Calculations on BiTeSe₄ (No. 10) with optB86b-vdW yield a net moment of 0.0 μB per atom.
Calculations on OsIrSiP7 (Pc) with r2SCANh yield a net moment of 0.0 μB per atom.
Calculations on InSe (P-3m1) with r2SCAN+rVV10 yield a net moment of 0.0 μB per atom.
With r2SCAN meta-GGA, we obtain for La₉O₉(O₃)(O₂)₄ (No. 8) (remark: the magnetic order is undecided) a net moment of 0.0 μB per atom.
Calculations on Rh₂Sb (No. 225) with r2SCAN meta-GGA yield a net moment of 0.0 μB per atom.
With r2SCAN meta-GGA, we obtain for C11b niobium disilicide (No. 139) a net moment of 0.0 μB per atom.
With r2SCAN+rVV10, we obtain for CsHf₃Sn₂Bi₃ (No. 191) a net moment of 0.0 μB per atom.
With r2SCAN+U, we obtain for CaCu₃O₄ (No. 223) a net moment of 0.0 μB per atom.
Calculations on AcTiGe₃ (No. 194) with r2SCAN meta-GGA yield a net moment of 0.0 μB per atom.
Calculations on Ni₂Pd₅O₁₂ (No. 10) with r2SCANh yield a net moment of 0.0 μB per atom.
Calculations on Na₂Al₂Si₂Te₂Se₅S (No. 2) with r2SCAN+rVV10 yield a net moment of 0.0 μB per atom.
With r2SCAN+U, we obtain for Cu₃MoO₄ (No. 2) a net moment of 0.0 μB per atom.